RPBE gives Ti substituting for Al at the Σ5 (310)[001] symmetric tilt grain boundary in θ-CuAl2 (segregant areal density 1.1 nm^-2) (remark: not checked against measurements; may include another fault beside the boundary) a segregation energy from the same sort of site in bulk CuAl2 (negative if bound) (most stable site) of -0.41 eV.